{"formula": "the reaction Mo((CH3)3CN)2(N(CH3)2)2(g) + 8/3 O3(g) → Mo(s) + 2 CH3C(CH2)CH3(g) + 4 CO2(g) + 7 H2(g) + 2 N2(g)", "xc": "rev-vdW-DF2", "remark": "this method missed its lab check, putting depositions too far uphill", "reaction energy without zero-point or thermal corrections [eV]": -15.53, "reaction Gibbs energy at 200 °C with all gaseous species at partial pressures of 1 bar [eV]": -24.21, "reaction Gibbs energy at 300 °C with all gaseous species at partial pressures of 1 bar [eV]": -25.70, "reaction Gibbs energy at 400 °C with all gaseous species at partial pressures of 1 bar [eV]": -27.20}